Computed values

## DyH2 (111) [Fm-3m]/YH2 (111) [Fm-3m] interface, lattice match 2
r2SCAN+rVV10 results
separation work: 0.943 J m-2
shortest film–substrate distance: 2.26 Å
interfacial contact potential: 0.0352 eV

## NiGe (101) [Pnma]/Fe (111) [Im-3m] interface
r2SCAN+rVV10 results
separation work: 4.00 J m-2
shortest film–substrate distance: 2.34 Å
interfacial contact potential: 0.865 eV